r2SCAN+rVV10 with HSE06 band edges gives Pd(111) on LaAlO3(10−14) (rhombohedral perovskite structure) a barrier height Φ_Bn of 2.17 eV.

r2SCAN with HSE06 band edges predicts that a crystalline Ti3TaC4/HfO2 stack, with 7 interfacial O atoms per nm² (remark: a learned potential made the glass; doubtful) has a barrier height Φ_Bp of 4.141 eV.

r2SCAN gives a crystalline Ta3Pb/Al2O3 stack, with 7 interfacial O atoms per nm² (remark: a learned potential made the glass; this method failed its lab check) an effective work function of 4.378 eV.

r2SCAN+rVV10 with HSE06 band edges predicts that a tetragonal ZnGeP2 (110)/rhombohedral NaTmS2 (10-14) junction (remark: 4f levels left out) has a valence band step from the substrate to the film of 1.26 eV and a conduction band step from the substrate to the film of -0.04 eV.